First-principles data

* MgZn3O4 [P3m1], (11-20) surface, 8.1 Å film: DFT-PBEsol E_vac − E_VBM 5.86 eV
* ClRe3Se4 [P-1, triclinic], nanosheet, 2 layers: HSE06@PBE E_vac − E_VBM 6.66 eV
* InAlPAs [R3m], (11-20) surface, 4.1 Å film: HSE06@PBE E_vac − E_VBM 5.95 eV
* CClLaN2(010) [P21/m, monoclinic], 4.0 Å film: DFT-PBEsol E_vac − E_VBM 6.49 eV
* ilmenite-type MgO3Sn(0001), 4.7 Å film: DFT-PBEsol E_vac − E_VBM 5.62 eV
* Janus PtSSe [P3m1], sheet, 4 layers: optB88-vdW (remark: doubtful) E_vac − E_VBM 5.81 eV
* β-Ge3N4 [P63/m], (0001) surface, 6.2 Å film: PBE+D3 E_vac − E_VBM 6.22 eV
* ordered Hf0.5Zr0.5S1.5Te0.5 [Cm, monoclinic], nanosheet, 2 layers: r2SCAN+D3(BJ) (remark: doubtful) E_vac − E_VBM 5.18 eV